DFT results

crystal  space group  case  method  result  measured
ZnSe  -  -  DFT-PBEsol  mean lattice thermal conductivity at 300 K 19.51 W/(m K); mean lattice thermal conductivity at 300 K with a single isotope of each element 20.53 W/(m K)  thermal conductivity 19 W/(m K) (sphalerite)
Ga3NP2  I-4m2  +0.75% biaxial strain in the (001) plane  PET-OMat-S (machine-learned potential)  mean lattice thermal conductivity at 300 K 24.44 W/(m K); lattice thermal conductivity across the c axis at 300 K 26.05 W/(m K); mean lattice thermal conductivity at 300 K with a single isotope of each element 25.05 W/(m K)  -